At the r2SCAN+rVV10 on rescaled rev-vdW-DF2 geometries level, outward F diffusion at NiSi2(111) (Si-terminated) (5 F adatoms per cell (9.8 per nm²), the least tightly bound one going from its lowest-energy absorbed state 2.58–5.16 Å deep to the lowest-energy one up to 2.58 Å deep, the rest staying on the surface) (remark: not checked against measurements; a whole plane shifted sideways, so it may depend on the slab's size; not the effective barrier, as the route passes a lower minimum that would trap the atom) shows a transition-state energy relative to the initial state, excluding zero-point energy of 0.59 eV.
At the BEEF-vdW on rescaled rev-vdW-DF2 geometries level, out-diffusion of O toward the Si-terminated hexagonal MoSi2(10-11) surface (1.4 × 10¹⁴ O atoms/cm², migration from the most favorable site 2.15–4.3 Å deep to the most favorable one no deeper than 2.15 Å) (remark: not checked against measurements; not the effective barrier, as the route passes a lower minimum that would trap the atom) shows a transition-state energy relative to the initial state, excluding zero-point energy of 0.35 eV.
At the r2SCAN+rVV10 on rescaled rev-vdW-DF2 geometries level, N in-diffusion at Al/Ru-terminated RuAl(110) (5.3 N/nm² adlayer (4/cell), weakest-bound atom, subsurface ≤ 2.15 Å deep → 2.15–4.3 Å deep, most stable site of each range, rest on the surface) (remark: not checked against measurements; the slab may have a lower magnetic state; not the effective barrier, as the route passes a lower minimum that would trap the atom) shows a transition-state energy relative to the initial state, excluding zero-point energy of 2.12 eV.
At the BEEF-vdW on rescaled rev-vdW-DF2 geometries level, outward hopping of S atoms at the stepped (211) facet of Ir (1.4 × 10¹⁴ S atoms/cm², migration from the most favorable site 2.15–4.3 Å deep to the most favorable one no deeper than 2.15 Å) (remark: not checked against measurements; metastable, as a structure with a displaced host atom lies over 1 eV lower; the saddle leads to a state with a displaced host atom; not the effective barrier, as the route passes a lower minimum that would trap the atom) shows a transition-state energy relative to the initial state, excluding zero-point energy of 0.17 eV.
At the RPBE on rescaled rev-vdW-DF2 geometries level, boron ingress at the (100) face of molybdenum (boron at 1.3 atoms per nm², moving from its lowest energy minimum at depths up to 2.15 Å to its lowest at depths of 2.15 to 4.3 Å) (remark: not checked against measurements; a host atom moved far off its site; metastable, as a structure with a displaced host atom lies lower; not the effective barrier, as the route passes a lower minimum that would trap the atom) shows a transition-state energy relative to the initial state, excluding zero-point energy of 2.31 eV.
According to rev-vdW-DF2, inward migration of sulfur at the stepped (211) surface of rhodium (sulfur at 1.4 atoms per nm², moving from its lowest energy minimum at depths up to 2.15 Å to its lowest at depths of 2.15 to 4.3 Å) (remark: not checked against measurements; a host atom moved far off its site; the saddle leads to a state with a displaced host atom; not the effective barrier, as the route passes a lower minimum that would trap the atom) has a transition-state energy relative to the initial state, excluding zero-point energy of 2.32 eV.
According to r2SCAN+rVV10 on rescaled rev-vdW-DF2 geometries, O out-diffusion at the Si/Ti-terminated (131) face of C54-type TiSi2 (axes a < b < c, the most weakly bound atom of an adsorbed layer of 9.5 O atoms/nm² (7 per cell), with the others left on the surface, from its most stable site 2.15 to 4.3 Å deep to that up to 2.15 Å deep) (remark: not checked against measurements; a lower route may have been missed; not the effective barrier, as the route passes a lower minimum that would trap the atom) has a transition-state energy relative to the initial state, excluding zero-point energy of 0.42 eV.
According to rev-vdW-DF2, outward migration of sulfur at W(100) (1.2 S atoms/nm², from the most stable site 2.15–4.3 Å below the surface to the most stable surface site) (remark: not checked against measurements; a host atom moved far off its site; the saddle leads to a state with a displaced host atom; not the effective barrier, as the route passes a lower minimum that would trap the atom) has a transition-state energy relative to the initial state, excluding zero-point energy of 0.53 eV.
According to rev-vdW-DF2, hydrogen in-diffusion at the Ni-terminated δ-Ni2Si(100) surface (b < a < c setting, least strongly bound atom of a 9.6 nm⁻² H adlayer (5/cell), the rest staying adsorbed, lowest-energy site ≤ 2.15 Å deep → lowest-energy site 2.15–4.3 Å deep) (remark: not checked against measurements; not the effective barrier, as the route passes a lower minimum that would trap the atom) has a transition-state energy relative to the initial state, excluding zero-point energy of 0.60 eV.
At the rev-vdW-DF2 level, outward diffusion of O at the N-terminated ε-TaN(10-11) surface (8 O adatoms per cell (9.5 per nm²), the least tightly bound one going from its lowest-energy absorbed state 2.15–4.3 Å deep to the lowest-energy one up to 2.15 Å deep, the rest staying on the surface) (remark: not checked against measurements; the layer reconstructs the surface, and other reconstructions may be lower; a whole plane shifted sideways, so it may depend on the slab's size; metastable, as a structure with a displaced host atom lies lower; the saddle leads to a state with a displaced host atom; not the effective barrier, as the route passes a lower minimum that would trap the atom) shows a transition-state energy relative to the initial state, excluding zero-point energy of 1.28 eV.
At the rev-vdW-DF2 level, inward migration of carbon at the stepped (10-15) surface of ruthenium (carbon at 1.0 atoms per nm², moving from its lowest energy minimum at depths up to 2.15 Å to its lowest at depths of 2.15 to 4.3 Å) (remark: not checked against measurements; not the effective barrier, as the route passes a lower minimum that would trap the atom) shows a transition-state energy relative to the initial state, excluding zero-point energy of 2.35 eV.
At the r2SCAN+rVV10 on rescaled rev-vdW-DF2 geometries level, Si migration (inward) at Al3Ti(110) (Al termination) (silicon at 1.4 atoms per nm², moving from its lowest energy minimum at depths up to 2.15 Å to its lowest at depths of 2.15 to 5 Å) (remark: not checked against measurements; metastable, as a structure with a displaced host atom lies over 1 eV lower; a lower minimum on the outer side makes the barrier from there higher; the saddle leads to a state with a displaced host atom; not the effective barrier, as the route passes a lower minimum that would trap the atom) shows a transition-state energy relative to the initial state, excluding zero-point energy of 0.97 eV.
At the r2SCAN+rVV10 on rescaled rev-vdW-DF2 geometries level, inward diffusion of H at the Co/Si-terminated CoSi(100) surface (the most weakly bound atom of an adsorbed layer of 10.3 H atoms/nm² (8 per cell), with the others left on the surface, from its most stable site up to 2.15 Å deep to that 2.15 to 4.3 Å deep) (remark: not checked against measurements; the slab may have a lower magnetic state; metastable, as a structure with two adatoms bonded lies lower; a lower minimum on the outer side makes the barrier from there higher; not the effective barrier, as the route passes a lower minimum that would trap the atom) shows a transition-state energy relative to the initial state, excluding zero-point energy of 0.80 eV.
According to r2SCAN+rVV10 on rescaled rev-vdW-DF2 geometries, outward diffusion of O at the Si-terminated NbSi2(10-12) surface (the most weakly bound atom of an adsorbed layer of 9.8 O atoms/nm² (10 per cell), with the others left on the surface, from its most stable site 2.15 to 4.3 Å deep to that up to 2.15 Å deep) (remark: not checked against measurements; the layer reconstructs the surface, and other reconstructions may be lower; not the effective barrier, as the route passes a lower minimum that would trap the atom) has a transition-state energy relative to the initial state, excluding zero-point energy of 0.93 eV.
At the BEEF-vdW on rescaled rev-vdW-DF2 geometries level, outward S diffusion at ZrSi2(021) (Si-terminated) (axes c < a < b, 1.6 S atoms/nm², from its most stable site 2.58 to 5.16 Å deep to that up to 2.58 Å deep) (remark: not checked against measurements; metastable, as a structure with a displaced host atom lies over 1 eV lower; a lower route may have been missed; the saddle leads to a state with a displaced host atom; not the effective barrier, as the route passes a lower minimum that would trap the atom) shows a transition-state energy relative to the initial state, excluding zero-point energy of 0.10 eV.
At the BEEF-vdW on rescaled rev-vdW-DF2 geometries level, P migration (inward) at PtSi(011) (Si termination) (a, b, c labelled so that b < a < c, 1.3 P atoms per square nanometre, from the lowest-energy site no deeper than 2.37 Å to the lowest-energy site between 2.37 and 4.73 Å deep) (remark: not checked against measurements; metastable, as a structure with a displaced host atom lies over 1 eV lower; the saddle leads to a state with a displaced host atom; not the effective barrier, as the route passes a lower minimum that would trap the atom) shows a transition-state energy relative to the initial state, excluding zero-point energy of 1.77 eV.